Q: What does PET-MAD-S 1.6 (machine-learned potential) give for Ga2Al2As3Sb (C2, monoclinic)?
A: The shear modulus (Hill average) is 36.96 GPa and the Young's modulus (Hill average) is 92.66 GPa.

Task: estimate the PBEsol result for Na2Ag2TeSe (P4/nmm) (2 + 2 superlattice).
Answer: shear modulus (Hill average) 14.87 GPa, Young's modulus (Hill average) 39.22 GPa, elastic constant C11 67.40 GPa, elastic constant C12 13.17 GPa, elastic constant C13 26.86 GPa and elastic constant C33 55.95 GPa

Q: What does PET-MAD-S 1.6 (machine-learned potential) give for cubic BaCl2?
A: The shear modulus (Hill average) is 12.47 GPa, the Young's modulus (Hill average) is 33.00 GPa, the elastic constant C11 is 52.79 GPa, the elastic constant C12 is 20.29 GPa, the elastic constant C44 is 10.44 GPa and the Poisson's ratio (Hill average) is 0.323.

Task: estimate the RPBE result for CsCl-type KCl.
Answer: shear modulus (Hill average) 5.08 GPa, Young's modulus (Hill average) 13.66 GPa, elastic constant C11 41.83 GPa, elastic constant C12 1.03 GPa, elastic constant C44 0.90 GPa and Poisson's ratio (Hill average) 0.344
Experimentally, KCl (Fm-3m) has a Young's modulus of 24 GPa (298 K, forged single crystal). Experimentally, KCl (cubic, Fm-3m) has a shear modulus of 10 GPa (293 K, polycrystal average from single-crystal data) and a Poisson's ratio of 0.27 (polycrystal, 293 K).